r2SCAN+rVV10 run on Si(100)-(2×1), with one Cl on each dimer atom, reaction MoCl5 → MoCl4(Cl)* + Cl* (in which the surface's Si-Cl bond parts, with what it took from the surface in brackets), 1.18 nm² cell (remark: this method missed its lab check on barriers) finished: activation barrier relative to the adsorbed state = 0.80 eV, ETS relative to the separated reactants = 0.41 eV